r2SCAN+rVV10 run on GdBiTe3 (space group R3m) finished: heat of formation = -0.9 eV per atom
r2SCAN meta-GGA run on triclinic Hg8MoAs7P8 (space group P1, No. 1) finished: total magnetic moment per atom = 0.0 Bohr magnetons per atom
HSE06+D3 run on PbZrS3 (space group Pnma) finished: heat of formation = -1.3 eV per atom
r2SCAN0 run on cubic Sn8Sr7NaF48 (space group Fm-3m, No. 225) finished: volume per atom = 21 Å³/atom
r2SCAN meta-GGA run on Pd2AuBi (space group Fm-3m), interstitial H finished: single-atom hydrogen binding energy in the host = -0.62 eV, partial atomic volume of a single added H atom = 6.2 Å3, change in total magnetic moment of the cell on adding one H atom = 0.00 μB
r2SCAN meta-GGA run on rhombohedral CeSrO3 (space group R-3, No. 148) finished: high-frequency dielectric constant ε_∞ (r2SCAN) = 4.31
r2SCAN meta-GGA run on tetragonal TaHfSe (space group P4/nmm, No. 129) finished: volume per atom = 21 Å³/atom
r2SCAN meta-GGA run on Lu2MnCo2 (space group Immm), (013) surface finished: electron work function = 3.5 eV
r2SCAN+rVV10 run on BaSrGdBiO6 (space group P21) finished: density ρ = 7.36 g/cc, ΔE vs. competing phases = 10 meV/atom, cohesive energy per atom = 5.50 eV per atom
r2SCAN meta-GGA run on orthorhombic Gd4C2I5(001) (space group Immm, No. 71) finished: specific surface energy = 0.0 J m⁻²
DD-RSH-CAM with spin-orbit coupling run on AgC6O2N2H5S (space group P21/c) finished: calculated lowest direct band-to-band transition energy minus band gap in DD-RSH-CAM = 0.09 eV
r2SCAN meta-GGA run on Y4Ga2O9 (space group P21/c), (20-1) surface finished: ionization energy = 5.5 eV
r2SCAN+rVV10 run on trigonal MgBr2 (space group P-3m1, No. 164) finished: volume per atom = 26 Å³/atom
r2SCAN+rVV10 run on trigonal Zn2NiB3C16N16 (space group P3m1, No. 156) finished: heat of formation = 0.3 eV per atom
r2SCAN meta-GGA run on KTP-type AgTiO5P finished: heat of formation = -2.4 eV per atom
r2SCAN meta-GGA run on Y3InO6 (space group R-3), (21-34) surface finished: specific surface energy = 1.3 J m⁻²
vdW-DF3-opt2 run on trigonal Bi2Pb2Te5(0001) (space group P-3m1, No. 164) finished: specific surface energy = 0.2 J m⁻²
r2SCAN meta-GGA run on orthorhombic ZnIrTa (space group Cmcm, No. 63) finished: bulk elastic modulus = 226 GPa
r2SCAN meta-GGA run on Ca2Ga2O5 (space group Ima2) finished: bulk elastic modulus = 145 GPa
r2SCAN+rVV10 run on orthorhombic InPtMg (space group Pnma, No. 62) finished: heat of formation = -0.6 eV per atom
r2SCAN+rVV10 run on orthorhombic AgTbAs2 (space group Pnma, No. 62) finished: density ρ = 8.51 g/cc, ΔE vs. competing phases = 13 meV/atom, N(E_F) = 0.12 per eV per atom
r2SCAN+U run on monoclinic TiRh15Ni8O32 (space group Cm, No. 8) finished: heat of formation = -1.1 eV per atom
r2SCAN meta-GGA run on tetragonal Sn7Fe5 (space group I4mm, No. 107) finished: elongation of the equilibrium crystal shape = 1, flatness of the Wulff polyhedron = 1.125, relative area of the most exposed facet family in the Wulff construction = 47 %, surface energy weighted by Wulff facet area fractions = 0.75 J m⁻², formation energy at a particle size of 5 nm = 0.272 eV per atom, Wadell sphericity of the Wulff polyhedron = 0.95
r2SCAN meta-GGA run on HfTi3P2 (space group I4mm) finished: heat of formation = -1.2 eV per atom
HSE06 hybrid DFT run on tetragonal Sm2SrS2F4 (space group I4/mmm, No. 139) (remark: 4f levels left out) finished: calculated E_g (direct) = 2.60 eV, calculated band gap with SOC = 2.52 eV
r2SCAN meta-GGA run on rhombohedral TaTiC2 (space group R-3m, No. 166) finished: elongation of the equilibrium crystal shape = 1, flatness of the Wulff polyhedron = 1.003, relative area of the most exposed facet family in the Wulff construction = 100 %, surface energy weighted by Wulff facet area fractions = 1.70 J m⁻², formation energy at a particle size of 5 nm = -0.728 eV per atom, Wadell sphericity of the Wulff polyhedron = 0.81
r2SCAN+U+rVV10 run on triclinic Cr8CoMg3F48 (space group P-1, No. 2) finished: bulk elastic modulus = 27 GPa
r2SCAN+rVV10 run on stannite CuZn2GaSe4 (space group I-42m) finished: density ρ = 5.48 g/cc, ΔE vs. competing phases = 4 meV/atom, cohesive energy per atom = 3.36 eV per atom
r2SCAN+rVV10 run on KLiTe (space group P4/nmm) finished: density ρ = 3.27 g/cc, ΔE vs. competing phases = -69 meV/atom, cohesive energy per atom = 2.94 eV per atom
r2SCAN, against HSE06's band edges run on Lu2Ge2O7 (space group C2/m), O vacancy finished: donor level below the CBM = 2.80 eV, acceptor level position above E_v = 4.93 eV, deepest defect level measured from the nearest band edge = 2.80 eV
r2SCAN meta-GGA run on paraelectric Al2BaO4 finished: shear modulus = 40 GPa, elastic modulus = 105 GPa
r2SCAN meta-GGA run on tetragonal ordered CdTe0.25Se0.75 (space group I-42m, No. 121) finished: high-frequency dielectric constant ε_∞ (r2SCAN) = 6.83